freestanding (001)-oriented ZrO$_2$ thin film 8 cation layers thick, cut from the ferroelectric orthorhombic Pca2_1 phase, polar axis c, with 2 H2O taken up on each face per 27 Å² cell, faces named by its polarization as cut / HSE06 on r²SCAN+rVV10 geometries (remark: not checked against measurements; the film left that phase as it relaxed, and what it became depends on the search; sensitive to the arrangement of H) / vacuum level difference between the polar faces (positive minus negative) -0.01 eV